{"formula": "CuGeF6", "sg": "P-1", "case": "neutral F-site vacancy (site 2 of 3), 32-atom cell", "xc": "SOGGA11", "net spin moment of the cell [μB]": 3, "largest spin moment on one atom [μB]": 0.653}
{"formula": "tetragonal silicon disulfide", "case": "Mg substituting for Si, 1 in 8", "xc": "LDA", "remark": "doubtful: the moment doesn't fit the electron count, so bands are partly filled on this k-mesh", "net spin moment of the cell [μB]": 1.846, "largest spin moment on one atom [μB]": 0.151}